r2SCAN+rVV10 gives glassy Si0.95H0.05 (ρ = 2.404 g/cm³) (remark: a learned potential made the glass) a Cahill-Pohl minimum thermal conductivity at 300 K of 1.1 W/(m K), a Cahill-Pohl minimum thermal conductivity at high temperature of 1.3 W/(m K), a longitudinal speed of sound of 7.87 km/s and a transverse speed of sound of 4.41 km/s.
r2SCAN+rVV10 gives glassy Zr0.92La0.08OxNy (N/(N+O) = 0.12) (remark: a learned potential made the glass) a Cahill-Pohl minimum thermal conductivity at 300 K of 1.1 W/(m K), a Cahill-Pohl minimum thermal conductivity at high temperature of 1.2 W/(m K), a longitudinal speed of sound of 5.97 km/s and a transverse speed of sound of 3.07 km/s.
r2SCAN+rVV10 predicts that glassy Ga0.5Sn0.23Zn0.18Zr0.09O1.57 (remark: a learned potential made the glass) has a Cahill-Pohl minimum thermal conductivity at 300 K of 1.0 W/(m K), a Cahill-Pohl minimum thermal conductivity at high temperature of 1.1 W/(m K), a longitudinal speed of sound of 5.30 km/s and a transverse speed of sound of 2.76 km/s.
r2SCAN+rVV10 predicts that glassy In0.68Sn0.32O1.66 (remark: a learned potential made the glass) has a Cahill-Pohl minimum thermal conductivity at 300 K of 0.89 W/(m K), a Cahill-Pohl minimum thermal conductivity at high temperature of 0.99 W/(m K), a longitudinal speed of sound of 4.94 km/s and a transverse speed of sound of 2.48 km/s.
r2SCAN+rVV10 predicts that glassy Si0.68Al0.26Ca0.06OxNy (N/(N+O) = 0.45) (remark: a learned potential made the glass) has a Cahill-Pohl minimum thermal conductivity at 300 K of 1.4 W/(m K), a Cahill-Pohl minimum thermal conductivity at high temperature of 1.9 W/(m K), a longitudinal speed of sound of 8.17 km/s and a transverse speed of sound of 4.62 km/s.
r2SCAN+rVV10 gives amorphous Ge30Sb21S49 (remark: a learned potential made the glass; its conductivities tend to be high) a Cahill-Pohl minimum thermal conductivity at 300 K of 0.38 W/(m K), a Cahill-Pohl minimum thermal conductivity at high temperature of 0.39 W/(m K), a longitudinal speed of sound of 2.92 km/s and a transverse speed of sound of 1.65 km/s.
r2SCAN+rVV10 gives amorphous C58B42 at 1.859 g/cm³ (remark: a learned potential made the glass) a Cahill-Pohl minimum thermal conductivity at 300 K of 1.7 W/(m K), a Cahill-Pohl minimum thermal conductivity at high temperature of 2.8 W/(m K), a longitudinal speed of sound of 11.2 km/s and a transverse speed of sound of 6.31 km/s.
r2SCAN+rVV10 predicts that Si-La-B-Ge-O glass (cation ratio Si:La:B:Ge = 50:21:19:10) (remark: a learned potential made the glass) has a Cahill-Pohl minimum thermal conductivity at 300 K of 0.90 W/(m K), a Cahill-Pohl minimum thermal conductivity at high temperature of 0.99 W/(m K), a longitudinal speed of sound of 4.82 km/s and a transverse speed of sound of 2.70 km/s.
r2SCAN+rVV10 gives glassy Al0.51Si0.49OxNy (N/(N+O) = 0.37) (remark: a learned potential made the glass) a Cahill-Pohl minimum thermal conductivity at 300 K of 1.4 W/(m K), a Cahill-Pohl minimum thermal conductivity at high temperature of 1.9 W/(m K), a longitudinal speed of sound of 8.32 km/s and a transverse speed of sound of 4.69 km/s.
r2SCAN+rVV10 gives glassy Zn0.66Ga0.34O1.17 (remark: a learned potential made the glass) a Cahill-Pohl minimum thermal conductivity at 300 K of 0.94 W/(m K), a Cahill-Pohl minimum thermal conductivity at high temperature of 1.1 W/(m K), a longitudinal speed of sound of 5.01 km/s and a transverse speed of sound of 2.54 km/s.
r2SCAN+rVV10 predicts that glassy Al0.6Ta0.4O1.9 (remark: a learned potential made the glass) has a Cahill-Pohl minimum thermal conductivity at 300 K of 0.98 W/(m K), a Cahill-Pohl minimum thermal conductivity at high temperature of 1.1 W/(m K), a longitudinal speed of sound of 5.11 km/s and a transverse speed of sound of 2.82 km/s.
r2SCAN+rVV10 gives glassy Si0.61Zr0.39O2 (remark: a learned potential made the glass) a Cahill-Pohl minimum thermal conductivity at 300 K of 0.96 W/(m K), a Cahill-Pohl minimum thermal conductivity at high temperature of 1.1 W/(m K), a longitudinal speed of sound of 5.24 km/s and a transverse speed of sound of 3.00 km/s.
r2SCAN+rVV10 gives glassy Ti0.9Ge0.1O2 (remark: a learned potential made the glass) a Cahill-Pohl minimum thermal conductivity at 300 K of 1.2 W/(m K), a Cahill-Pohl minimum thermal conductivity at high temperature of 1.4 W/(m K), a longitudinal speed of sound of 6.26 km/s and a transverse speed of sound of 3.39 km/s.
r2SCAN+rVV10 gives an amorphous solid of 4.7% H, 51.9% N, 43.4% Si by atoms, at 2.8 g/cm³ (remark: a learned potential made the glass) a Cahill-Pohl minimum thermal conductivity at 300 K of 1.5 W/(m K), a Cahill-Pohl minimum thermal conductivity at high temperature of 2.3 W/(m K), a longitudinal speed of sound of 9.68 km/s and a transverse speed of sound of 5.77 km/s.
r2SCAN+rVV10 gives amorphous Hf56Sc33Si11 oxynitride with 50% N (remark: a learned potential made the glass) a Cahill-Pohl minimum thermal conductivity at 300 K of 0.99 W/(m K), a Cahill-Pohl minimum thermal conductivity at high temperature of 1.1 W/(m K), a longitudinal speed of sound of 5.36 km/s and a transverse speed of sound of 2.80 km/s.
r2SCAN+rVV10 predicts that amorphous Ta75Ba13Ge12 oxide (remark: a learned potential made the glass) has a Cahill-Pohl minimum thermal conductivity at 300 K of 0.70 W/(m K), a Cahill-Pohl minimum thermal conductivity at high temperature of 0.74 W/(m K), a longitudinal speed of sound of 3.79 km/s and a transverse speed of sound of 2.04 km/s.